Simulation summary

Compound; Symmetry; Case; Method; Result
HgCd3In8Se16; P-4m2; -; r²SCAN+rVV10; B0 63 GPa
AgCuZnSiS4; I-4; (110) surface, slab: large; the study of adsorption in HSE06 (starting from r²SCAN's structures); E_ads of H2O (HSE06) -1.03 eV
Cu3 I6 Y1; Pmn21, no. 31; -; r²SCAN+rVV10; V/N 32.3 Å³ per atom
C2 Hg2 Zr3; R-3m, no. 166; -; r2SCAN meta-GGA; total magnetic moment per atom 0.00 μB per atom
Cu1 Ge1 La1 Na2 Si4 Sr3 Zn4; R3m, no. 160; -; r²SCAN+rVV10; total magnetic moment per atom 0.00 μB per atom
As1 La1 O1 Zn1; R-3m, no. 166; -; r²SCAN+rVV10; "crystallographic density Dx 6.36 g/cc; energy above the convex hull of competing phases 33 meV/atom; cohesive energy 5.02 eV per atom"
Cs1 Te3 Y2; P-3m1, no. 164; -; r²SCAN+rVV10; "shear modulus G 22 GPa; Young's modulus 56 GPa"
Na2 O7 Te2; Imma, no. 74; -; r2SCAN meta-GGA; calculated band-gap energy 1.61 eV
Bi1 Li1 Ni1; Pnma, no. 62; -; r²SCAN+rVV10; total magnetic moment per atom 0.00 μB per atom
ordered Na0.2Li0.8Mg0.8Zn1.2AlTe4; I-4, no. 82; -; r2SCAN meta-GGA; "crystallographic density Dx 4.37 g/cc; energy above the convex hull of competing phases 21 meV/atom; cohesive energy 2.95 eV per atom"
tricopper antimonide (Cu3Sb); P63/mmc, no. 194; -; r²SCAN+rVV10; "shear modulus G 21 GPa; Young's modulus 59 GPa"
Cs24 Sb2 Sn7 Te23; P1, no. 1; -; HSEsol; E_form -0.94 eV per atom